Relaxed structures from a DFT study of an ordered monolayer of the phosphonic acid C4H11O3P (R-PO(OH)2 → RPO3H* + ½ H2, R = butyl) on bare tetragonal W2N(001), of the β-Mo2N type; 3.64 molecules per nm², 2 per cell

They can include metastable forms, forms that only their symmetry keeps from distorting, and reference structures, such as a clean host or a free molecule. Many lattices were held, and may come from another functional. Learned potentials proposed many of the starting structures, and made any amorphous part.

A slab (8 C, 20 H, 12 N, 6 O, 2 P and 24 W atoms), relaxed in rev-vdW-DF2 with the first 18 atoms held:
72
Lattice="-3.0256 9.0769 0 -6.0513 0 0 0 0 36" pbc="T T F"
W -3.026 0 1
W -6.051 3.026 1
W -3.026 6.051 1
N -1.513 1.513 1.143
N -4.538 4.538 1.143
N -7.564 7.564 1.143
W 0 0 1.286
W -3.026 3.026 1.286
W -6.051 6.051 1.286
W -4.538 1.513 2.96
W -1.513 4.538 2.96
W -4.538 7.564 2.96
N -3.026 0 3.103
N -6.051 3.026 3.103
N -3.026 6.051 3.103
W -1.513 1.513 3.246
W -4.538 4.538 3.246
W -7.564 7.564 3.246
N -4.526 1.498 5.075
W -3.014 3.019 5.124
N -1.524 4.547 5.058
W -6.064 6.064 5.135
N -4.544 7.565 5.067
W -9.068 9.069 5.168
W -6.071 3.011 5.346
W -2.97 6.09 5.369
W -6.059 9.07 5.38
W -4.495 4.549 6.941
W -1.577 1.481 6.979
W -4.624 1.599 7.15
W -7.467 4.462 7.145
W -7.564 7.562 7.06
W -4.482 7.552 7.156
N -0.015 0.043 7.344
N -3.006 3.022 7.297
N -6.035 6.065 7.277
O -5.208 2.158 9.22
O -4.528 4.58 9.196
O -7.702 7.464 9.188
O -7.059 4.055 9.258
O -4.227 7.143 9.299
H -4.566 5.599 9.391
P -5.687 3.546 9.697
H -5.786 0.771 9.97
P -2.923 7.619 10.016
O -0.086 0.024 10.548
H -2.715 5.59 11.203
H -3.401 3.398 11.53
C -5.574 3.531 11.493
C -2.761 6.648 11.522
H -4.227 1.847 11.666
H -6.671 6.871 11.71
H -5.683 4.575 11.841
H -6.452 2.972 11.864
C -4.269 2.898 12
H -3.683 6.787 12.115
C -7.569 7.02 12.338
H -7.598 8.097 12.582
H -7.467 5.13 13.39
C -4.141 2.955 13.523
H -1.973 2.728 13.614
C -7.453 6.209 13.631
H -2.866 1.195 13.709
H -5.284 6.35 13.823
H -4.141 4.009 13.857
C -2.88 2.251 14.023
H -5.034 2.487 13.979
H -2.294 6.392 14.257
C -6.19 6.547 14.422
H -6.173 7.613 14.703
H -2.805 2.282 15.121
H -6.116 5.953 15.345

A slab (8 C, 20 H, 12 N, 6 O, 2 P and 24 W atoms), relaxed in rev-vdW-DF2 with the first 18 atoms held:
72
Lattice="-3.0256 9.0769 0 -6.0513 0 0 0 0 36" pbc="T T F"
W -3.026 0 1
W -6.051 3.026 1
W -3.026 6.051 1
N -1.513 1.513 1.143
N -4.538 4.538 1.143
N -7.564 7.564 1.143
W 0 0 1.286
W -3.026 3.026 1.286
W -6.051 6.051 1.286
W -4.538 1.513 2.96
W -1.513 4.538 2.96
W -4.538 7.564 2.96
N -3.026 0 3.103
N -6.051 3.026 3.103
N -3.026 6.051 3.103
W -1.513 1.513 3.246
W -4.538 4.538 3.246
W -7.564 7.564 3.246
N -4.554 1.524 5.045
W -6.035 0.009 5.109
W -3.053 3.021 5.089
N -1.518 4.533 5.081
N -4.523 7.554 5.082
W -6.046 6.041 5.18
W -6.06 9.073 5.347
W -6.01 3.067 5.368
W -3.036 6.047 5.376
W -1.46 1.541 6.948
W -7.64 7.534 6.984
W -4.467 1.426 7.132
W -4.495 4.544 7.055
N -3.014 3.012 7.199
W -7.538 4.574 7.17
W -4.661 7.616 7.163
N -3.031 9.064 7.269
N -6.07 6.065 7.372
O -4.028 1.008 9.209
O -1.529 1.6 9.227
O -4.349 4.55 9.177
O -5.155 8.23 9.162
O -1.78 4.237 9.342
H -1.695 2.602 9.408
H -2.95 6.919 9.351
P -2.659 0.491 9.672
P -3.075 4.849 9.968
O -2.882 6.411 10.216
H -4.78 2.709 11.23
H -6.289 7.365 11.412
C -2.636 0.361 11.463
C -3.265 4.21 11.65
H -1.586 0.17 11.744
H -5.437 4.277 11.675
H -7.614 8.503 11.66
H -2.447 3.489 11.824
H -2.94 1.322 11.908
C -4.631 3.561 11.919
C -6.567 8.293 11.943
H -3.09 5.054 12.337
H -6.01 1.367 12.986
H -6.921 2.843 13.384
C -4.754 3.101 13.374
H -7.041 5.968 13.42
C -6.47 8.069 13.453
C -6.011 2.268 13.622
H -3.862 2.507 13.651
H -8.404 7.086 13.666
H -5.415 7.876 13.725
C -7.345 6.905 13.917
H -4.744 3.984 14.041
H -6.762 8.993 13.987
H -6.087 1.942 14.671
H -7.276 6.749 15.004

A slab (8 C, 20 H, 12 N, 6 O, 2 P and 24 W atoms), relaxed in rev-vdW-DF2 with the first 18 atoms held:
72
Lattice="-3.0256 9.0769 0 -6.0513 0 0 0 0 36" pbc="T T F"
W -3.026 0 1
W -6.051 3.026 1
W -3.026 6.051 1
N -1.513 1.513 1.143
N -4.538 4.538 1.143
N -7.564 7.564 1.143
W 0 0 1.286
W -3.026 3.026 1.286
W -6.051 6.051 1.286
W -4.538 1.513 2.96
W -1.513 4.538 2.96
W -4.538 7.564 2.96
N -3.026 0 3.103
N -6.051 3.026 3.103
N -3.026 6.051 3.103
W -1.513 1.513 3.246
W -4.538 4.538 3.246
W -7.564 7.564 3.246
N -4.527 1.503 5.051
W -3.031 3.024 5.134
N -1.529 4.549 5.081
W -6.058 6.059 5.147
N -4.53 7.566 5.067
W -9.068 9.069 5.134
W -6.04 3.038 5.346
W -3.019 6.059 5.382
W -6.096 9.043 5.367
W -1.541 1.496 6.971
W -4.483 4.564 6.974
W -7.581 7.568 7.047
W -4.619 1.593 7.128
W -7.459 4.467 7.158
W -4.612 7.562 7.164
N -3.034 3.041 7.307
N -6.044 6.014 7.305
N -3.045 9.06 7.275
O -1.412 1.567 9.196
O -6.761 4.006 9.247
O -7.51 7.575 9.199
O -4.994 2.028 9.259
O -4.887 7.714 9.292
P -6.359 2.612 9.713
H -2.147 1.137 9.785
H -4.086 0.937 10.004
P -6.242 7.906 9.966
O -3.3 0.418 10.405
H -6.296 5.98 11.318
C -6.364 2.511 11.517
C -6.225 7.058 11.55
H -4.208 2.481 11.711
H -6.515 1.444 11.771
H -1.19 3.069 11.888
H -4.912 4.085 11.92
H -4.086 6.991 11.855
H -7.15 7.344 12.083
C -5.062 3.016 12.158
C -4.976 7.38 12.382
H -4.847 8.477 12.443
C -5.035 2.806 13.674
H -5.214 5.726 13.755
C -5.041 6.816 13.802
H -5.3 1.755 13.897
H -2.899 2.437 13.87
H -3.349 4.151 14.029
H -2.885 6.676 14.108
H -5.816 3.427 14.152
C -3.664 3.123 14.272
H -5.918 7.242 14.323
C -3.773 7.108 14.602
H -3.605 8.194 14.691
H -3.663 3.022 15.368
H -3.826 6.693 15.619

A slab (8 C, 20 H, 12 N, 6 O, 2 P and 24 W atoms), relaxed in rev-vdW-DF2 with the first 18 atoms held:
72
Lattice="-3.0256 9.0769 0 -6.0513 0 0 0 0 36" pbc="T T F"
W -3.026 0 1
W -6.051 3.026 1
W -3.026 6.051 1
N -1.513 1.513 1.143
N -4.538 4.538 1.143
N -7.564 7.564 1.143
W 0 0 1.286
W -3.026 3.026 1.286
W -6.051 6.051 1.286
W -4.538 1.513 2.96
W -1.513 4.538 2.96
W -4.538 7.564 2.96
N -3.026 0 3.103
N -6.051 3.026 3.103
N -3.026 6.051 3.103
W -1.513 1.513 3.246
W -4.538 4.538 3.246
W -7.564 7.564 3.246
W -0.033 0.004 5.132
N -4.547 1.51 5.058
N -7.547 4.525 5.07
W -6.034 6.058 5.134
N -4.553 7.577 5.057
W -3.013 3.009 5.177
W -3.043 6.034 5.343
W -2.979 0.04 5.366
W -6.091 2.993 5.391
W -4.618 4.488 6.984
W -7.514 7.588 6.961
W -4.474 1.506 7.14
W -1.454 1.539 7.086
W -1.673 4.639 7.14
W -4.463 7.473 7.14
N -6.057 6.027 7.294
N -9.06 9.067 7.27
N -3.034 3.037 7.35
O -4.011 6.921 9.178
O -4.643 1.448 9.331
O -1.143 1.904 9.261
O -1.99 5.164 9.282
O -7.591 7.632 9.302
O -5.432 3.869 9.447
H -6.236 4.46 9.466
H -7.799 8.599 9.469
P -2.653 6.481 9.714
P -5.828 2.312 9.801
H -5.438 7.027 11.071
H -2.681 0.395 11.356
H -3.401 8.564 11.364
C -2.803 6.486 11.51
C -5.854 2.338 11.606
H -1.889 2.898 11.77
H -3.289 5.533 11.786
H -4.857 2.691 11.924
H -6.819 4.261 11.883
H -7.836 6.461 11.928
H -5.957 1.3 11.959
C -5.131 7.483 12.027
C -3.613 7.696 12.013
C -6.969 3.211 12.194
C -5.876 8.805 12.22
H -6.962 8.652 12.313
H -5.385 6.768 12.835
H -3.27 7.974 13.026
H -2.515 0.252 13.133
C -7.012 3.131 13.721
H -3.068 3.654 13.932
H -1.079 2.074 14.023
H -6.039 3.457 14.133
H -1.959 5.036 14.103
C -2.087 3.965 14.331
H -2.121 3.86 15.425
